[ωB97M-V//ωB97X-D3(BJ)] gas-phase dissociation RhMeCl2⁻ → RhMeCl + Cl⁻ (remark: not checked against measurements): ΔE of dissociation at 0 K = 2.68 eV